Simulation summary

near-interface regular Al–O bond, a-Al₂O₃ on a-SiO₂, 0.1 Å into the amorphous Al2O3 from interface 2, total charge 0, reaction: Al-O + H2 → Al-H + H-O by HISS (remark: one path at one site in one model; the bonds that change differ from those named; not checked against measurements) → E_IS − E(site⁰) − E(H₂, gas) 0.55 eV, energy change from the isolated neutral site and gaseous H₂ to the final state 1.43 eV
oxygen vacancy near the interface of silicon (110) with SiO₂, 0.7 Å into the amorphous SiO2 from interface 1, total charge 0, reaction: Si-Si + H2 → Si-H + H-Si by DFT-r2SCAN (remark: one path at one site in one model; may include a change elsewhere in the stack; not checked against measurements) → E_IS − E(site⁰) − E(H₂, gas) 0.29 eV, ΔE_TS vs. neutral site + H₂(g) 1.81 eV, energy change from the isolated neutral site and gaseous H₂ to the final state -0.55 eV
vacant oxygen site near the boundary between (112̄0)-oriented ZnO and its amorphous Al₂O₃ overlayer, 5.5 Å into the ZnO from interface 1, total charge 0, reaction: the O vacancy + H2 → 2 H on its cations by HISS (remark: one path at one site in one model; not checked against measurements) → E_IS − E(site⁰) − E(H₂, gas) 1.83 eV, ΔE_TS vs. neutral site + H₂(g) 2.36 eV, energy change from the isolated neutral site and gaseous H₂ to the final state 0.50 eV
V_O close to the interface of SiO₂ with unstrained Si₀.₂₅Ge₀.₇₅(001), 0.1 Å into the Si0.25Ge0.75 from interface 1, total charge 0, reaction: Si-Si + H2 → Si-H + H-Si by RPBE (remark: one path at one site in one model; may include a change elsewhere in the stack; the reactants have a lower arrangement; not checked against measurements) → E_IS − E(site⁰) − E(H₂, gas) 0.49 eV
a regular Si-N bond near the interface of nitrided SiO2 on Si0.75Ge0.25(110) strained to Si, 0.2 Å into the amorphous SiO2 from interface 1, total charge 0, reaction: Si-N + H2 → Si-H + H-N by HISS (remark: one path at one site in one model; may include a change elsewhere in the stack; not checked against measurements) → E_IS − E(site⁰) − E(H₂, gas) 1.10 eV, ΔE_TS vs. neutral site + H₂(g) 2.29 eV, energy change from the isolated neutral site and gaseous H₂ to the final state 0.19 eV
intact Ge–O bond near the interface between GeO₂ and Ge(001), 1.4 Å into the amorphous GeO2 from interface 1, total charge 0, reaction: Ge-O + H2 → Ge-H + H-O by DFT-HSE06 (remark: one path at one site in one model; may include a change elsewhere in the stack; not checked against measurements) → E_IS − E(site⁰) − E(H₂, gas) 0.18 eV, ΔE_TS vs. neutral site + H₂(g) 1.71 eV, energy change from the isolated neutral site and gaseous H₂ to the final state -0.10 eV
regular Ga-O bond in the near-interface region of HfO₂ on the (0001) surface of GaN, 0.0 Å into the GaN from interface 1, the Ga face, (0001), of GaN against HfO2, total charge 0, reaction: among the atoms of Ga-O + H2, a step that breaks O-Hf, O-Hf, Hf-O, Hf-O, Hf-H, Hf-O, O-Hf and H-H and forms O-H, O-Hf, Hf-O, O-Hf, Hf-O, Hf-O, Hf-H and Hf-O by r²SCAN+rVV10 (remark: one path at one site in one model; may include a change elsewhere in the stack; not checked against measurements) → E_IS − E(site⁰) − E(H₂, gas) 0.85 eV, energy change from the isolated neutral site and gaseous H₂ to the final state 0.75 eV
an O vacancy near the interface of Al2O3 on In-terminated InP(001), 0.1 Å into the amorphous Al2O3 from interface 1, the upper cation-terminated (001) face of InP against Al2O3, total charge 0, reaction: the O vacancy + H2 → 2 H on its cations by r²SCAN+rVV10 (remark: one path at one site in one model; not checked against measurements) → E_IS − E(site⁰) − E(H₂, gas) 0.63 eV, ΔE_TS vs. neutral site + H₂(g) 1.54 eV
intact Si–N bond near the interface between Si₃N₄ and Si(001), 1.7 Å into the amorphous Si3N4 from interface 2, total charge 0, reaction: among the atoms of Si-N + H2, a step that breaks H-H and forms Si-H and N-H by RPBE (remark: one path at one site in one model; not checked against measurements) → E_IS − E(site⁰) − E(H₂, gas) 1.17 eV, energy change from the isolated neutral site and gaseous H₂ to the final state 2.26 eV